crystal  symmetry  system  method  remark  result
an O vacancy in amorphous In-Ga-Zn oxide (In:Ga:Zn = 2:1:3)  -  162-atom sample no. 1  HISS  a learned potential made the glass; not checked against measurements  (+2/0) charge transition level below the conduction band minimum, between the most stable site of each charge state -0.45 eV
CaZn11  I41/amd  r2SCAN structure  DFT (PBEsol)  -  Sharvin conductance per unit area through the (001) plane 0.294 ×10¹⁵ S/m²; Sharvin conductance per unit area through the (100) plane 0.341 ×10¹⁵ S/m²; Sharvin conductance per unit area through the (110) plane 0.334 ×10¹⁵ S/m²; Sharvin conductance per unit area through the (101) plane 0.320 ×10¹⁵ S/m²; Sharvin conductance per unit area through the (111) plane 0.329 ×10¹⁵ S/m²
CH$_{3}$CHCHC adsorbed on the (111) facet of CoSi$_{2}$ with Si as the terminating layer  -  -  RPBE//rev-vdW-DF2  the same calculation in rev-vdW-DF2 missed its lab check  reaction energy of formation from gaseous CH$_{4}$ and gaseous H$_{2}$ 5.34 eV
gas-phase reaction GaH2(iBu) → GaH + isobutane  -  -  ωB97M(2)//PBE0-D3(BJ)  not checked against measurements  molar enthalpy of reaction, Δ_rH_m, at 298 K 46.5 kJ mol⁻¹
a-Al$_{2}$O$_{3}$ with a surface OH coverage of 7.2 per nm²  -  reaction [C5H7O2]* + WCl5 → Cl* + [C5H7O2]WCl4* at a full inhibitor layer of acetylacetone (enol) (bound by Hacac + OH* → C5H7O2* + H2O; 3.6 per nm²), less one molecule per cell,, surface cell area 1.11 nm², p = 10 Pa  transition-state theory on r²SCAN+rVV10  not checked against measurements; a surface atom is drawn up, over an unknown barrier; from a constrained structure, not a true saddle; includes a rearrangement of the surface; one patch of a glass that a learned potential made; the product can fall back, so it assumes a further step that takes 1 s; the slab has a lower form; with estimated vibrations  base-10 logarithm of the per-site net rate in s⁻¹ at 250 °C, assuming no competing reactions -2.3; base-10 logarithm of the per-site net rate in s⁻¹ at 400 °C, assuming no competing reactions -5.0; base-10 logarithm of the per-site net rate in s⁻¹ at 550 °C, assuming no competing reactions -6.6
reaction Cu(Me-amd)* + H* → Cu* + HMe-amd* on Al-terminated θ-CuAl2(001)  -  HMe-amd: N,N'-dimethylacetamidine, Me-amd: N,N'-dimethylacetamidinate  optB88-vdW//rev-vdW-DF2  this method puts whole depositions too far uphill; the surface itself rearranges  energy of reaction with all species adsorbed separately -0.16 eV
dissociative electron capture by gaseous SO$_{2}$Cl$_{2}$ to give SO$_{2}$Cl + Cl⁻  -  -  r²SCAN-D4//ωB97X-D3(BJ)  not checked against measurements  thermodynamic threshold energy at 0 K -1.08 eV
H/Si(110) surface, H-covered everywhere but the reaction site  -  reaction SnH4(g) → SnH3* + H* (dissociative adsorption) at two bonded surface atoms (bare Si and bare Si), surface cell area 1.25 nm²  HSE06-D3(BJ)//r²SCAN+rVV10 with a ωB97M-V cluster correction  r2SCAN+rVV10 missed its lab check on barriers  forward reaction barrier from the adsorbed state 0.15 eV; E$_{TS}$ relative to separated reactants -0.49 eV; E$_{a}$,rev 2.25 eV
polar orthorhombic (Pca21) ZrO2 with Si on 3.12% of the cation sites  -  stress-free, one quasi-random Zr31SiO64 cell, single domain, axis 1 the long one and 3 along the polarization as counted from fluorite  r2SCAN meta-GGA  not checked against measurements  e33 piezoelectric coefficient -1.68 C/m2; e31 piezoelectric coefficient -2.21 C/m2; e32 piezoelectric coefficient -1.96 C/m2; e15 piezoelectric coefficient -0.45 C/m2; e24 piezoelectric coefficient 0.85 C/m2
bare NiAl (110) substrate  -  N atom (in N2; bonded to N, and to Ni of the surface) of reacted N2O (split into N2 (on Ni) and O (on Al and Ni)), adsorbed at a surface density of 1.08 × 10¹⁴ per cm²  r²SCAN ΔSCF on r²SCAN+rVV10 geometries  its lab check passed, but had no case like this; other products may be lower  N 1s core-level binding energy (CLBE, Fermi-level reference, aligned to one measured peak) 400.67 eV
isolated slab with 8 metal-atom layers built from bulk P42/nmc ZrO$_{2}$ in the (112) orientation  -  indexed with a = 3.6 Å, b = 3.6 Å, c = 5.2 Å, 1 × (O → NH) per 37 Å² on each surface  r²SCAN+rVV10  not checked against measurements; it may have no barrier to the lower form; only metastable  layer-resolved ECoN averaged over both slab faces, cation layer 1 from the surface 5.4; layer-resolved ECoN averaged over both slab faces, cation layer 2 from the surface 6.1; layer-resolved ECoN averaged over both slab faces, cation layer 3 from the surface 7.0; layer-resolved ECoN averaged over both slab faces, cation layer 4 from the surface 6.65
Σ35 (513)[11-2] symmetric tilt grain boundary in rock-salt ZrN  -  -  RPBE  not checked against measurements  excess energy of the grain boundary per unit area 2.026 J m⁻²